Simulation summary

Q: What does r²SCAN give for an O atom (bonded to 1 In, 1 Ga and 1 Zn; 2.19 Å from the defect) at interstitial H (charge -1; as H on metal; nearest metals Zn at 1.7 Å, In at 1.9 Å, Zn at 2.5 Å, Ga at 3.0 Å and In at 3.1 Å) in amorphous In-Ga-Zn-O (In:Ga:Zn = 3:1:1) (remark: such values missed their lab check; a learned potential made the glass; usually not the lowest form at this charge)?
A: The quadrupole coupling C_Q of ¹⁷O is 5.07 MHz and the field-gradient asymmetry η is 0.84.